First-principles data

| Compound | Symmetry | Case | Functional | Remark | Result | lab value |
|---|---|---|---|---|---|---|
| monoclinic WO3 | P21/c | Sc substituting for W (site 1 of 2), 1 in 8 | DD-RSH-CAM | doubtful | calculated width of the largest electronic gap close to E_F 1.896 eV; net μ_spin per cell 3 Bohr magnetons | WO3 (P21/c): band gap = 2.8 eV (n-type) |
| BiSbTe2Se | - | nanosheet | PBE0@PBE | - | calculated width of the largest electronic gap close to E_F 1.659 eV; calculated energy of the lowest unoccupied state relative to the highest occupied state 1.659 eV | - |
| LiH2AsOF6 | Imma, orthorhombic | neutral H vacancy, 44-site supercell | OFR2 | - | calculated width of the largest electronic gap close to E_F 3.162 eV; calculated energy of the lowest unoccupied state relative to the highest occupied state 1.894 eV | - |
| RhPoBr | - | nanosheet | LDA | - | calculated width of the largest electronic gap close to E_F 0.955 eV; calculated energy of the lowest unoccupied state relative to the highest occupied state 0.955 eV | - |